DFT results

According to r2SCAN, La on the Sr site (La(Sr)) in AsPd2PtSr (space group C2/m, monoclinic) (1 of 6 replaced) has a substitution energy of -1.0 eV.
According to mBEEF, a (10-11)-cut slab of B2V (slab thickness of about 8 Å) has an electron work function of 4.7 eV.
At the SevenNet-0 (machine-learned potential) level, Li substituting for Ni in CoPtNiAl3 (space group P4/mmm) (1 in 8) shows a substitution energy of 0.6 eV.
At the HSE06 level, HfSc3Zn2Al6 (space group R3m) (remark: doubtful: it includes the strain energy of another functional's geometry) shows a formation energy from the elements of -0.5 eV atom⁻¹.
According to PBEsol+U, Ca6CoNiMn2O12 (space group R32) (remark: not the ground state; doubtful: it includes the strain energy of another functional's geometry) has an E_mix (ref. Ca3CoMnO6 and Ca3NiMnO6, both R-3c) of 1.081 meV per atom.
At the r2SCAN+rVV10 level, the (100) surface of LaNiRhSn2 (space group P4/nmm) (6.6 Å film) shows a surface energy σ of 1.5 J m⁻².
At the HSE06 level, the (001) surface of CaCo4Sn6 (space group I-42m) (9.3 Å film) shows a calculated energy gap of 0.0 eV.
According to r2SCAN+SOC, a neutral native Hf interstitial (Hf(i)) in HfNbNiSi2 (space group C2/m, monoclinic) (supercell size: 30 atoms, reference: pure elements) (remark: doubtful: it includes the strain energy of another functional's geometry) has a formation energy of 5.1 eV.